ordered Cd₀.₂Zn₀.₈Se₀.₈Te₀.₂ (I4̄m2) / mBEEF (remark: doubtful: it includes the strain energy of another functional's geometry) / formation energy -0.67 eV/atom
OsOF3 (Cmcm), sheet, 1 layer / HSE06+D3(BJ) (remark: doubtful: the average over energy may be far from the value at the Fermi level itself, and can even change the other way) / density of states within about 0.2 eV of the Fermi level 0.121 states/eV per atom
Ni6Zn2Ge, (10-10) film, about 12 Å thick (on the ordered crystal's own axes), with Pd for the outermost Ni / AM05 / work function 4.72 eV
La2AgSi (P21/m), (010) surface, 4.4 Å film / PBEsol / density of states within about 0.2 eV of the Fermi level 0.818 states/eV per atom
YCuS2 (P3m1), (11-20) surface, 5.8 Å film / GW (G₀W₀@PBE) / calculated smallest direct gap 2.863 eV
(100)-oriented ordered AgGaS₀.₅Se₁.₅ surface (C2), 10.9 Å thin film / HISS / calculated band gap 2.71 eV
(100)-oriented La₃IrPt₂ surface (C2/m), 6.9 Å thin film / PET-MAD-S 1.6 (machine-learned potential) / surface energy 1.09 J/m2
BaTi₄S₈ (R3̄m), neutral Ba self-interstitial, 26-atom host supercell, chemical potentials taken from the elemental phases / r²SCAN / formation energy -2.62 eV
ordered BaSb₀.₇₅As₀.₂₅ (P1) / vdW-DF-cx (remark: doubtful: it includes the strain energy of another functional's geometry) / formation energy -1.08 eV/atom
(110)-oriented Ba₃Mg₄La surface (P4/mmm), 14.6 Å thin film / PBEsol / work function 2.67 eV
(0001)-oriented MnFe₄ surface (R3̄m), 8.0 Å thin film / SevenNet-l3i5 (machine-learned potential) / surface energy 2.43 J/m2
HfSn3S4Se4 (Cm), sheet, 1 layer / LDA (remark: doubtful) / ionization energy 6.37 eV
Ca₂Cu₃ZnGa₄ (P4̄m2), neutral Zn on the Ga site (site 1 of 3), 30-atom host supercell, chemical potentials taken from the elemental phases / HSE06 (remark: doubtful: it includes the strain energy of another functional's geometry) / formation energy 0.33 eV
inverse Heusler Fe₂CoAl / HSE06 / net magnetic moment 1.68 μB/atom
NaAlP2S6 (Fdd2), neutral Al vacancy, 40-atom cell / LDA / calculated widest gap near the Fermi level 1.264 eV / calculated gap between filled and empty levels 0.125 eV
cubic perovskite BaMoO3 (Pm-3m), K substituting for Ba, 25% K / PBEsol / density of states within about 0.4 eV of the Fermi level 0.355 states/eV per atom
CoB (Cmcm) / HISS / density of states within about 0.4 eV of the Fermi level 0.152 states/eV per atom
Mg6FePd5In2 (C2/m), far pair / r²SCAN / density of states within about 0.4 eV of the Fermi level 0.374 states/eV per atom / spin polarisation near the Fermi level -7.52 % / net spin moment of the cell 4.942 μB / largest spin moment on one atom 2.836 μB / interaction energy of the pair (negative for attraction) -0.005 eV
(110)-oriented RuPt₈ surface (I4/mmm), 11.7 Å thin film / PBEsol / density of states within about 0.2 eV of the Fermi level 1.764 states/eV per atom
(112̄0)-oriented TaTi₂C₃ surface (P3̄m1), 9.2 Å thin film / HSE06 / work function 3.92 eV
Ti2NbMo3 (Amm2), (010) surface, 4.4 Å film / r²SCAN / mean distance to the nearest neighbour 2.543 Å / distance between the film's outermost nuclei 2.683 Å / shortest distance between two atoms 2.532 Å
Rb₂InBiI₆ (R3) / LDA / hole mass (harmonic mean over directions) 0.096 m_e
Sc₆IrRh₃Cu₂ (Cm) / SOGGA (remark: doubtful: it includes the strain energy of another functional's geometry) / formation energy -0.71 eV/atom
ZrTi3V2Si6 (Pm), neutral N interstitial, 24-atom cell, from the pure elements / PBEsol / formation energy -0.93 eV